Calculated properties

## 4H-silicon carbide, F_i-Be_Si associate, 4H polytype, charge -1, C1 symmetry, local vibrational mode: the 5th highest of 5, mainly a stretch of C-Be, in a phonon gap
r2SCAN results
remark: its lab check passed, but had no case like this
vibrational frequency in the harmonic approximation: 690 cm^-1
harmonic frequency with ¹³C replacing one ¹²C atom 1.87 Å from the defect's Be: 673 cm^-1

## the second intermediate in the aqueous cleavage of the Si-O bond of Si(OH)3-OH by water, 6 further explicit waters, in pure water, associative path; at this point: adduct
ωB97M-V/SMD//B3LYP-D4 results
bond order (Wiberg) of the Si–O linkage to the departing fragment: 0.32
charge of the central Si in Knizia's intrinsic atomic orbital scheme: 1.88 e
partial charge on the leaving oxygen from intrinsic atomic orbital analysis: -0.72 e